First-principles data

When the band of the symmetric C-H stretch of CH3 bonded to Si (3 modes per cell) at the reacting site after the step SiMe3(NMe2) → SiMe3* + NMe2* on bare α-quartz SiO2(0001), closed by siloxane bridges (1.4 nm² cell) is calculated with rev-vdW-DF2 (remark: such values missed their lab check in r2SCAN+rVV10; the product may have lower forms), the intensity-weighted ⟨ν̃_harm⟩ is 2940 cm⁻¹.